DFT results

PBEsol gives the band of the rock of CH3 bonded to O (mixed with the O-C stretch of CH3 bonded to O; 5 modes per cell) at the reacting site after the step O-H* + O-Hf(OMe)3* → (O)2Hf(OMe)2* + MeOH (earlier: Hf(OMe)4 monomer binds at O-H and loses OMe as MeOH) on amorphous SiO2 with 4.1 OH per nm² (1.5 nm² cell) (remark: such values missed their lab check in r2SCAN+rVV10; one small patch, and a learned potential made the glass; the product may have lower forms) an ω_harm (intensity-weighted mean) of 1153 cm^-1.
rev-vdW-DF2 gives the band of the skeletal bend at C bonded to Mo and O (mixed with the skeletal bend at Mo bonded to five C and O; skeletal bend at O bonded to C and Hf; the 4th highest in wavenumber of 4 such; one mode per cell) at the reacting site after the step Mo(CO)6 → Mo(CO)5* + CO on OH-covered monoclinic HfO2(-111) (2.3 terminal OH nm⁻², 2.3 bridging OH nm⁻²) (1.3 nm² cell) (remark: such values missed their lab check in r2SCAN+rVV10; the product may have lower forms) an ω_harm of 324 cm^-1.
r2SCAN+rVV10 gives the band of the symmetric Si-O stretch of O bonded to two Si (mixed with the symmetric Si-C stretch of CH3 bonded to Si; one mode per cell) at the reacting site after the step O-H* + SiMe3(NMe2) → O-SiMe3* + HNMe2 on (111) face of silicon with one OH grafted onto each outermost silicon atom (1.2 nm² cell) (remark: an idealized termination; the product may have lower forms) an ω_harm of 523 cm^-1 and a harmonic vibrational frequency upon H-to-D isotopic substitution of 493 cm^-1.
r2SCAN+rVV10 gives the band of the Al-Cl stretch of Cl bonded to Al (mixed with the Zn-O stretch of O bonded to Al and two Zn; one mode per cell) at the reacting site after the step O-H* + O-AlCl2* → (O)2AlCl* + HCl (earlier: AlCl3 monomer binds at O-H and loses Cl as HCl) on amorphous InGaZnO4 with 6.9 OH/nm² (1.2 nm² cell) (remark: such values missed their lab check in r2SCAN+rVV10; one small patch, and a learned potential made the glass; other bonds also changed, which the equation doesn't show; the product may have lower forms; less sure, as it couples to atoms that were held) an ω_harm of 447 cm^-1 and a harmonic vibrational frequency upon H-to-D isotopic substitution of 445 cm^-1.